First-principles data

Mg5TiGa2 in #21 by r²SCAN → density 3.317 g/cm³, mean distance to the nearest neighbour 2.932 Å, lattice constant a 6.025 Å, lattice constant b 8.528 Å, lattice constant c 6.019 Å, mean distance from the Ga site to its 12 nearest neighbours 3.014 Å
In2Ga4P3Bi3 in #156 by r²SCAN → density 6.123 g/cm³, mean distance to the nearest neighbour 2.532 Å, lattice constant a 4.259 Å, lattice constant c 21.21 Å, mean distance from the Bi site to its 4 nearest neighbours 2.739 Å
Mn3Fe2 in #123 by GGA-PBEsol → density 8.607 g/cm³, mean distance to the nearest neighbour 2.398 Å, lattice constant a 2.776 Å, lattice constant c 13.85 Å, mean distance from the Fe site to its first shell of neighbours 2.544 Å
ScRh2Si2 in I4/mmm by r²SCAN → density 6.625 g/cm³, mean distance to the nearest neighbour 2.487 Å, lattice constant a 3.969 Å, lattice constant c 9.767 Å, mean distance from the Rh site to its 4 nearest neighbours 2.357 Å